Formula  Space group  Theory  Electrons per atom (filled shells, Zn 3d)  Band centre from the valence band top (filled shells, Zn 3d) [eV]  Electrons per atom (filled shells, O 2p)  Band centre from the valence band top (filled shells, O 2p) [eV]
Mg5ZnO6  C2/m  r2SCAN  9.9  -4.39  5.5  -2.28